Computed values

compound	space group	system	functional	result
TiPbPBr	-	sheet, in the unit cell of ZrPbPBr	LDA	magnetic moment 0.00 μ_B/atom
mercury zinc sulfide HgZnS₂	P6₃mc, No. 186	-	GW (G0W0@PBE)	calculated band-gap energy 1.00 eV
Mg2AlNbO6	R3	R3 order with 23% unlike pairs	PBE	calculated band-gap energy 3.62 eV
GeSi2N4	Pm	-	HSE06@PBE	calculated Eg^dir 5.314 eV